Computed values

Within r2SCAN-L, RhAg3Pd2 in P4/mmm is found to have a volume of 16.2 Å³ per atom.

HfTaSnS6 in #8 was studied in rev-vdW-DF2, where its density equals 5.702 g/cm³, its mean distance to the nearest neighbour equals 2.501 Å, its lattice constant a equals 13.19 Å, its lattice constant b equals 3.541 Å, its lattice constant c equals 8.604 Å and its β of the conventional cell equals 103.7 °.

Ga6SeTe8 in #156 was studied in rev-vdW-DF2, where its theoretical band gap equals 0.00 eV.

ZrSiO4 in #47 was studied in PBEsol, where its hole mass (harmonic mean over directions) equals 2.333 m_e.

Within LAK, BeHg4Se3Te2 in Imm2 (remark: doubtful: it includes the strain energy of another functional's geometry) is found to have a formation energy of -0.08 eV per atom.

VAu5Ag2 in #139 was studied in HSE06, where its magnetic moment equals 0.33 μB per atom.

Within HSE06, TiNb2Ge in Cmcm is found to have a density of states within about 0.2 eV of the Fermi level of 0.469 states/eV per atom, a shear modulus (Hill average) of 40.41 GPa, a Young's modulus (Hill average) of 112.5 GPa, a Poisson's ratio (Hill average) of 0.392, a longitudinal speed of sound in a polycrystal of 5.442 km/s and a transverse speed of sound in a polycrystal of 2.292 km/s.

Ba5Se2S2Te in Immm was studied in GAM, where its volume equals 38.3 Å³ per atom.